Calculated properties

ordered W0.5Mo1.5IrPt in Pmm2, No. 25 by PBEsol -> lattice constant a 4.433 Å, lattice constant b 5.471 Å, lattice constant c 4.860 Å, density 17.56 g/cm³, mean distance to the nearest neighbour 2.721 Å
Ga2S2Se in P-3m1, No. 164, under 1.5 GPa by PBE+D3(BJ) -> lattice constant a 3.660 Å, lattice constant c 9.426 Å, density 4.292 g/cm³, longest distance from Ga to its first shell of neighbours 2.350 Å, change in volume -3.547 %
Ge7S2Se5 in C2/m, No. 12 by PBEsol -> lattice constant a 16.93 Å, lattice constant b 3.887 Å, lattice constant c 9.516 Å, density 5.535 g/cm³, mean distance to the nearest neighbour 2.713 Å, β of the conventional cell 112.0 °
SnMn5Pr in Pnma, No. 62 by PBE -> lattice constant a 8.411 Å, lattice constant b 5.087 Å, lattice constant c 10.77 Å
SnPb4Se5 in I4/mmm, No. 139, +1% (001) biaxial strain by PBE -> lattice constant a 4.420 Å, lattice constant c 30.88 Å, density 7.388 g/cm³, mean distance to the nearest neighbour 3.066 Å, shortest distance from Pb to its first shell of neighbours 3.067 Å, longest distance from Pb to its first shell of neighbours 3.135 Å
Mn4Co3SrO12 in Im-3, No. 204 by PBE+U -> lattice constant a 7.458 Å
Cs6NiCdO2 in P-6m2 by PBE -> lattice constant a 8.402 Å, lattice constant c 7.294 Å, density 3.726 g/cm³, mean distance to the nearest neighbour 3.125 Å, shortest distance from Cs to its first shell of neighbours 2.845 Å, longest distance from Cs to its first shell of neighbours 2.870 Å
GaAl2P2As in P3m1, No. 156 by PBEsol -> lattice constant a 3.911 Å, lattice constant c 9.575 Å, density 3.410 g/cm³, mean distance to the nearest neighbour 2.378 Å
Ta2VC3 in Immm, -0.75% biaxial strain in the (100) plane by LDA -> lattice constant a 3.073 Å, lattice constant b 4.299 Å, lattice constant c 9.080 Å, density 12.43 g/cm³, mean distance to the nearest neighbour 2.137 Å, shortest distance from Ta to its first shell of neighbours 2.150 Å
Nb3Ta2Ti3C4 in P3m1, No. 156, +3.6% (0001) biaxial strain by r2SCAN -> lattice constant a 3.205 Å, lattice constant c 19.44 Å, density 7.992 g/cm³, mean distance to the nearest neighbour 2.200 Å, shortest distance from Ta to its first shell of neighbours 2.199 Å, longest distance from Ta to its first shell of neighbours 2.211 Å
CrMn2CP in Cmcm, No. 63 by PBE -> lattice constant a 3.048 Å, lattice constant b 9.636 Å, lattice constant c 7.187 Å
PbSiS4 in I-4, No. 82, under 3 GPa by PBEsol -> lattice constant a 5.231 Å, lattice constant c 9.753 Å, density 4.524 g/cm³, mean distance to the nearest neighbour 2.183 Å, shortest distance from Pb to its first shell of neighbours 2.515 Å, longest distance from Pb to its first shell of neighbours 2.515 Å
Mg2ZnO3 in Immm by PBEsol -> lattice constant a 2.996 Å, lattice constant b 4.229 Å, lattice constant c 8.970 Å, density 4.733 g/cm³, mean distance to the nearest neighbour 2.103 Å, shortest distance from Zn to its first shell of neighbours 2.114 Å
ScGe2InTe5 in P3m1, No. 156, +0.5% (0001) biaxial strain by rVV10 -> lattice constant a 4.300 Å, lattice constant c 17.13 Å, density 5.708 g/cm³, mean distance to the nearest neighbour 2.953 Å, shortest distance from Ge to its first shell of neighbours 2.971 Å, longest distance from Ge to its first shell of neighbours 3.143 Å
BiAgCs2Br6 double perovskite by PBEsol -> lattice constant a 11.20 Å, density 5.024 g/cm³, mean distance to the nearest neighbour 3.006 Å; vs experiment: a = 11.25 Å (cubic double perovskite, single crystal, 298 K)
InCrBr3 in P21/c, -1% biaxial strain in the (001) plane by rev-vdW-DF2 -> lattice constant a 4.083 Å, lattice constant b 14.64 Å, lattice constant c 9.393 Å, density 4.820 g/cm³, mean distance to the nearest neighbour 2.662 Å, shortest distance from Cr to its first shell of neighbours 2.503 Å
SnPtS4, sheet by PBEsol -> lattice constant a 3.592 Å, lattice constant b 6.206 Å, mean distance to the nearest neighbour 2.411 Å, height between the outermost atoms 2.797 Å
Mn3SO6 in R3, No. 146 by PBE+U -> lattice constant a 5.211 Å, lattice constant c 13.35 Å
DyCoTl in Pnma by PBE -> lattice constant a 7.383 Å, lattice constant b 4.783 Å, lattice constant c 7.150 Å
WMo2Hf3C3N3 in P31m, No. 157, +2% (0001) biaxial strain by PBEsol -> lattice constant a 5.247 Å, lattice constant c 5.703 Å, density 12.08 g/cm³, mean distance to the nearest neighbour 2.217 Å, shortest distance from W to its first shell of neighbours 2.172 Å, longest distance from W to its first shell of neighbours 2.200 Å
Ni3CoO4 in P2/m, No. 10 by PBEsol -> lattice constant a 5.080 Å, lattice constant b 2.875 Å, lattice constant c 5.103 Å, density 7.050 g/cm³, mean distance to the nearest neighbour 2.060 Å, β of the conventional cell 109.1 °
ScInN2 in Cm by PBEsol -> lattice constant a 10.20 Å, lattice constant b 4.575 Å, lattice constant c 9.122 Å, density 6.540 g/cm³, mean distance to the nearest neighbour 2.243 Å, β of the conventional cell 116.3 °
ordered GaSe0.5S0.5 in P63mc, No. 186, -2% [1-100] uniaxial strain by PBE+D3(BJ) -> lattice constant a 3.629 Å, lattice constant c 15.74 Å, density 4.575 g/cm³, mean distance to the nearest neighbour 2.393 Å, shortest distance from Ga to its first shell of neighbours 2.351 Å, longest distance from Ga to its first shell of neighbours 2.445 Å
SnInAg9Sb in P4mm, No. 99, +0.8% [110] uniaxial strain by PBE -> lattice constant a 4.248 Å, lattice constant c 12.95 Å, density 9.426 g/cm³, mean distance to the nearest neighbour 2.987 Å, shortest distance from Ag to its first shell of neighbours 2.987 Å, longest distance from Ag to its first shell of neighbours 3.071 Å
InCuO2 in P4mm, No. 99 by PBE -> lattice constant a 3.997 Å, lattice constant c 3.294 Å, density 6.640 g/cm³, mean distance to the nearest neighbour 2.073 Å, shortest distance from Cu to its first shell of neighbours 2.013 Å, longest distance from Cu to its first shell of neighbours 2.013 Å
FeMgSrF6 in P-31c, No. 163 by PBE+U -> lattice constant a 5.434 Å, lattice constant c 10.38 Å
Hf2ZrNbO8 in Amm2 by PBEsol -> lattice constant a 3.560 Å, lattice constant b 7.124 Å, lattice constant c 10.21 Å, density 8.585 g/cm³, mean distance to the nearest neighbour 2.057 Å
high tridymite (SiO2) by PBE -> lattice constant a 5.279 Å, lattice constant c 8.616 Å, density 1.919 g/cm³, mean distance to the nearest neighbour 1.616 Å; vs experiment: a = 5.03, c = 8.22 Å (high-tridymite, hexagonal), density 2.2 g/cm³ (high tridymite, high-temperature form)
ReMoTe4 in Cm, No. 8 by PBE+D3(BJ) -> lattice constant a 14.25 Å, lattice constant b 3.389 Å, lattice constant c 6.184 Å, density 8.950 g/cm³, mean distance to the nearest neighbour 2.691 Å, β of the conventional cell 100.0 °
ordered ZnS0.5Se0.5 in P3m1, No. 156, -1.5% (0001) biaxial strain by PBE -> lattice constant a 3.889 Å, lattice constant c 6.540 Å, density 4.687 g/cm³, mean distance to the nearest neighbour 2.378 Å, shortest distance from S to its first shell of neighbours 2.354 Å, longest distance from S to its first shell of neighbours 2.372 Å
kochkarite (Bi4PbTe7), +0.75% (0001) biaxial strain by PBE+D3(BJ) -> lattice constant a 4.442 Å, lattice constant c 23.62 Å, density 7.964 g/cm³, mean distance to the nearest neighbour 3.123 Å, shortest distance from Bi to its first shell of neighbours 3.072 Å, longest distance from Bi to its first shell of neighbours 3.250 Å; vs experiment: unstrained Bi4PbTe7 (kochkarite, P-3m1): density 7.94 g/cm³ (measured specific gravity, natural mineral); unstrained Bi4PbTe7 (GeSb4Te7 type, trigonal, P-3m1): a = 4.42 Å
AlAgCo in Pm, No. 6, under 2.5 GPa by PBE -> lattice constant a 4.940 Å, lattice constant b 5.286 Å, lattice constant c 6.609 Å, density 7.542 g/cm³, mean distance to the nearest neighbour 2.500 Å, mean distance from the Ag site to its 13 nearest neighbours 2.765 Å